First-principles data

Task: estimate the rSCAN result for a Ge substitutional on Sn (Ge(Sn)) in Cu3Au-type Ni3Sn (1 of 8 replaced).
Answer: average DOS within approximately ±0.4 eV of the Fermi level 0.777 states/eV per atom

Task: estimate the PBEsol result for a vanadium substitutional on Mn in Mn2Pd9Y (P4/mmm, #123) (1 of 4 replaced) (remark: not the ground state).
Answer: average DOS within approximately ±0.4 eV of the Fermi level 0.769 states/eV per atom, electron spin polarization in an energy window around EF 9.05 %, total magnetic moment per cell 12.19 μB and largest on-site spin moment 3.916 μB

Task: estimate the PBEsol result for Bi2Hf6V (P31m, #157).
Answer: average DOS within approximately ±0.4 eV of the Fermi level 0.765 states/eV per atom

Task: estimate the HSE06 result for a neutral Y-site vacancy (V(Y)) (6-fold site) in N3Y4Zn (P63/mmc, #194) (48-atom simulation cell).
Answer: average DOS within approximately ±0.4 eV of the Fermi level 0.314 states/eV per atom